First-principles data

[r²SCAN+U] Cs2CoSiO4 [Cmc21, orthorhombic], at 300 kelvin: lattice thermal conductivity = 1.3 W/(m K), isotopically pure lattice thermal conductivity = 1.3 W/(m K), lattice thermal conductivity in 100 nm grains = 1.1 W/(m K), lattice thermal diffusivity = 0.73 mm²/s, isochoric heat capacity = 1.74 MJ/(m³ K), heat capacity weighted anharmonic linewidth percent of frequency = 3.9